Computed values

Formula & Symmetry & Method & Average volume per atom [Å³/atom] \\
\hline
Sc$_{5}$LiS$_{8}$ & No. 12 & r2SCAN & 20.2 \\